Computed values

C6H8O4 (P1), +1.2% biaxial strain in the (010) plane
functional: HSE06+D3
computed energy band gap: 4.84 eV

NbTi2SSe5 (P3m1), +3% biaxial strain in the (0001) plane, other dimensions held
functional: DFT-HSE06
computed energy band gap: 0.00 eV

Bi2Te3 (P-3m1)
functional: PBE0
computed energy band gap: 1.68 eV
expt.: Bi2Te3 (R-3m): band gap 0.15 eV (0 K)

orthorhombic Pd1 Sn4 (Ccce)
functional: WC
computed energy band gap: 0.00 eV

tetragonal Ba2 H2 Se1 (I4/mmm), under uniaxial strain of -1.6% in the [100] direction
functional: vdW-DF3-opt2
computed energy band gap: 1.92 eV

ZrMn6Ge6 (P6/mmm), spins parallel
functional: HISS
computed energy band gap: 0.00 eV

HfZrMo4O16 (Pm), +1.6% biaxial strain in the (001) plane
functional: DFT-HSE06
computed energy band gap: 4.70 eV

orthorhombic B1 Ga2 N3 (Imm2), 7.5 GPa
functional: DFT-r2SCAN
computed energy band gap: 3.34 eV

monoclinic As5 Ga6 In1 N2 (Cm)
functional: DFT-HSE06
computed energy band gap: 0.42 eV

trigonal Ir1 O6 Ta2 (P-3m1)
functional: DFT-r2SCAN
computed energy band gap: 0.00 eV

CB4Cl6O (R3m), +4.5% shear strain between [0001] and [11-20]
functional: HSE06+D3
computed energy band gap: 5.38 eV

C4H9AsO4S (Pc)
functional: r2SCAN+D4
computed energy band gap: 4.31 eV

tetragonal Co1 Mn1 S2 (P-4m2)
functional: DFT-HSE06
computed energy band gap: 0.00 eV

cubic Fe1 Ta3 (Pm-3n)
functional: DFT-HSE06
computed energy band gap: 0.00 eV

orthorhombic CsPbBr3
functional: WC
computed energy band gap: 2.78 eV

rhombohedral Ac2 H4 S1 (R-3m)
functional: DSH
computed energy band gap: 3.96 eV